* Sn2LaKO6 (space group No. 31): r2SCAN hole effective mass in the heaviest direction 4.12 mₑ, splitting between the top two valence bands at the VBM 0.02 eV, minimum interband spacing to the next-higher band over near-edge electron states 2.47 eV, minimum splitting between the top two valence bands near the VBM 0.00 eV, splitting between the spin-up and spin-down conduction band minima 0.00 eV, splitting between the spin-up and spin-down valence band maxima 0.00 eV
* NiCr2Se2S2 (space group C2/m): r2SCAN+rVV10 hole effective mass in the heaviest direction 2.02 mₑ, splitting between the top two valence bands at the VBM 0.41 eV, minimum interband spacing to the next-higher band over near-edge electron states 0.49 eV, minimum splitting between the top two valence bands near the VBM 0.22 eV
* BeSr3O4 (space group No. 167): r2SCAN hole effective mass in the heaviest direction 3.69 mₑ, splitting between the top two valence bands at the VBM 0.00 eV, minimum interband spacing to the next-higher band over near-edge electron states 1.09 eV, minimum splitting between the top two valence bands near the VBM 0.00 eV, splitting between the spin-up and spin-down conduction band minima 0.00 eV, splitting between the spin-up and spin-down valence band maxima 0.00 eV
* NaLiBa2Sb2 (space group Pmma): r2SCAN+rVV10 hole effective mass in the heaviest direction 0.57 mₑ, splitting between the top two valence bands at the VBM 0.21 eV, minimum interband spacing to the next-higher band over near-edge electron states 0.03 eV, minimum splitting between the top two valence bands near the VBM 0.14 eV, max(⟨me*⟩, ⟨mh*⟩) 0.40 mₑ, contrast between electron and hole directions 7.9
* AuFeSe2 (space group No. 122): r2SCAN+rVV10 hole effective mass in the heaviest direction 0.87 mₑ, splitting between the top two valence bands at the VBM 0.12 eV, minimum interband spacing to the next-higher band over near-edge electron states 0.11 eV, minimum splitting between the top two valence bands near the VBM 0.03 eV
* GaInS2 (space group No. 160): r2SCAN+rVV10 hole effective mass in the heaviest direction 2.49 mₑ, splitting between the top two valence bands at the VBM 1.05 eV, minimum interband spacing to the next-higher band over near-edge electron states 1.82 eV, minimum splitting between the top two valence bands near the VBM 0.95 eV, mean in-plane effective mass of electrons me* 0.20 mₑ
* HgSi2O4 (space group No. 74): r2SCAN (remark: or more) hole effective mass in the heaviest direction 50 mₑ
* LiBaSb (space group Pnma): r2SCAN+rVV10 hole effective mass in the heaviest direction 0.84 mₑ, splitting between the top two valence bands at the VBM 0.09 eV, minimum interband spacing to the next-higher band over near-edge electron states 0.32 eV, minimum splitting between the top two valence bands near the VBM 0.03 eV, max(⟨me*⟩, ⟨mh*⟩) 0.51 mₑ